interstitial C at the asymmetric 35.4° grain boundary (1 -4 1)/(-11 -4 5) (Σ27) in fcc Cu, site ranked 22 of 65 from the most stable by a learned potential, 1.23 solute atoms per nm² by r²SCAN → nearest-neighbor C-Cu distance (shortest) 1.91 Å, carbon solute charge by Bader partitioning -1.01 e, volume of the Voronoi polyhedron around the C solute 7.8 Å³